Computed values

compound & space group & case & functional & remark & result \\
\hline
PbB$_2$ZrS$_3$O$_3$ & P1, #1 & - & DFT (LDA) & - & direction-averaged hole mass m$_h$ (harmonic mean) 1.173 m_e; ΔH$_{mix}$ relative to PbB$_2$ZrO$_6$ (R$\bar{3}$) and PbB$_2$ZrS$_6$ (R$\bar{3}$) -11.00 meV/atom \\
Ca$_4$CuZn & P4/mmm, #123 & - & optB88-vdW & - & D(E) averaged from about 0.2 eV below to about 0.2 eV above E$_F$ 0.964 states/eV per atom \\
LiAs$_3$ & C2/m, #12 & - & DFT-PBEsol & - & D(E) averaged from about 0.2 eV below to about 0.2 eV above E$_F$ 0.352 states/eV per atom; average Fermi velocity 6.962 10⁵ m/s \\
Al$_3$PAs$_2$ & I$\bar{4}$m2, #119 & (110)-plane biaxial strain: -0.8% & DFT-r2SCAN & - & atomic volume 21.9 Å3/atom \\
AuIn2Sn2Sb & R-3m & - & DFT (LDA) & doubtful: it includes the strain energy of another functional's geometry & formation energy -0.04 eV/atom \\
Al$_3$N$_2$P & P31m, #157 & - & DFT-PBEsol & - & direction-averaged hole mass m$_h$ (harmonic mean) 0.582 m_e; Voigt–Reuss–Hill shear modulus 74.82 GPa; E$_{Hill}$ 190.9 GPa; second-order elastic constant C$_{11}$ 249.7 GPa; second-order elastic constant C$_{12}$ 95.70 GPa \\
boron nitride & Fmm2, #42 & shear strain of +4.5% between the [001] and [100] directions & rVV10 & - & lowest q = 0 optical phonon frequency ν$_{opt}$ (minus sign if imaginary) 748.1 1/cm \\
MnFe$_2$Co & I4/mmm, #139 & - & DFT-r2SCAN & doubtful: it relaxed to a cell whose proportions differ from the given one's by over 8%; without LO-TO splitting & highest Γ-point phonon frequency 299 1/cm \\